Calculated properties

Q: What does r2SCAN+D3(BJ) give for ZrSn$_3$Se$_3$S$_5$ [P1]?
A: The energy of mixing ΔE$_{mix}$ (reference states: ZrSn$_3$Se$_8$ and ZrSn$_3$S$_8$, both in space group P-3m1) is 9.361 meV atom⁻¹.